Q: What does r2SCAN on HSE06 geometries give for substitutional mercury on the silicon site in beta-silicon nitride (charge +1, spin 3/2, about C1 symmetry, nucleus: N with 2 Si at 1.71 Å and 1 Hg at 2.15 Å, 3.19 Å from the atom with the most spin) (remark: the ground state is unsure; in a test radical the isotropic part was over 25% off the all-electron value)?
A: The isotropic ¹⁴N hyperfine coupling a is 11.2 MHz and the axial ¹⁴N hyperfine coupling b (A∥ = a + 2b) is 8.46 MHz.

Q: What does DFT-HSE06 give for the complex formed by substitutional magnesium on the boron site and a nitrogen vacancy in h-boron nitride in #194 (at the measured lattice, charge -1, spin 1/2, about Cs symmetry, nucleus: N with 3 B at 1.47 Å and 1 Mg at 2.34 Å, 4.09 Å from the atom with the most spin)?
A: The isotropic ¹⁴N hyperfine coupling a is 3.74 MHz, the axial ¹⁴N hyperfine coupling b (A∥ = a + 2b) is 0.57 MHz, the quadrupole coupling eQVzz/h of ¹⁴N is 0.15 MHz, the field-gradient asymmetry η is 0.67, the net spin on the atom (in its Voronoi cell) is 0.010 electrons and the net s spin on the atom (in its PAW sphere) is 0.001 electrons.

Task: estimate the DD-PBE0 on HSE06 geometries result for the complex formed by substitutional carbon on the nitrogen site and substitutional titanium on the aluminum site in aluminum nitride (charge +1, spin 1/2, about C3v symmetry, nucleus: N with 1 Ti at 1.92 Å and 3 Al at 1.92 to 1.93 Å, 3.15 Å from the atom with the most spin, mean of 3 alike).
Answer: isotropic ¹⁴N hyperfine coupling a -0.77 MHz, axial ¹⁴N hyperfine coupling b (A∥ = a + 2b) 0.06 MHz, quadrupole coupling eQVzz/h of ¹⁴N -0.42 MHz and net spin on the atom (in its Voronoi cell) -0.006 electrons

Q: What does DFT-HSE06 give for the complex formed by substitutional iron on the gallium site and substitutional phosphorus on the nitrogen site in gallium(III) nitride (charge 0, spin 5/2, about C3v symmetry, nucleus: N with 3 Ga at 1.94 Å and 1 Fe at 1.95 Å, 1.95 Å from the atom with the most spin, mean of 3 alike)?
A: The isotropic ¹⁴N hyperfine coupling a is 4.33 MHz, the axial ¹⁴N hyperfine coupling b (A∥ = a + 2b) is 0.88 MHz, the quadrupole coupling eQVzz/h of ¹⁴N is -1.18 MHz, the field-gradient asymmetry η is 0.27, the net spin on the atom (in its Voronoi cell) is 0.164 electrons and the net s spin on the atom (in its PAW sphere) is 0.008 electrons.

Q: What does PBEsol on HSE06 geometries give for N on O's site next to Si on Al's site in α-Al2O3 in R-3c (charge +1, spin 1/2, about C1 symmetry, nucleus: N with 1 Si at 1.80 Å and 3 Al at 1.93 to 2.16 Å, part of the defect and with the most spin)?
A: The isotropic ¹⁴N hyperfine coupling a is 17.8 MHz, the axial ¹⁴N hyperfine coupling b (A∥ = a + 2b) is 34.7 MHz, the quadrupole coupling eQVzz/h of ¹⁴N is 5.05 MHz and the net spin on the atom (in its Voronoi cell) is 0.733 electrons.

Task: estimate the PBEsol on HSE06 geometries result for the complex formed by substitutional fluorine on the oxygen site and substitutional nitrogen on the oxygen site in o-hafnium dioxide in #29 (charge +1, spin 1/2, on the O site with 3 Hf at a mean 2.10 Å and the O site with 3 Hf at a mean 2.10 Å, about C1 symmetry, nucleus: N with 3 Hf at 2.10 to 2.20 Å, part of the defect and with the most spin) (remark: the electron may be partly the host's own).
Answer: isotropic ¹⁴N hyperfine coupling a 15.7 MHz, axial ¹⁴N hyperfine coupling b (A∥ = a + 2b) 33.5 MHz, quadrupole coupling eQVzz/h of ¹⁴N 5.48 MHz and net spin on the atom (in its Voronoi cell) 0.760 electrons

Q: What does PBEsol on HSE06 geometries give for substitutional cobalt on the silicon site in disilicon dinitride oxide in #36 (charge -1, spin 2, about C1 symmetry, nucleus: N with 2 Si at 1.68 Å and 1 Co at 1.88 Å, 1.88 Å from the atom with the most spin)?
A: The isotropic ¹⁴N hyperfine coupling a is 6.82 MHz, the axial ¹⁴N hyperfine coupling b (A∥ = a + 2b) is -1.70 MHz, the quadrupole coupling eQVzz/h of ¹⁴N is -0.57 MHz and the net spin on the atom (in its Voronoi cell) is 0.258 electrons.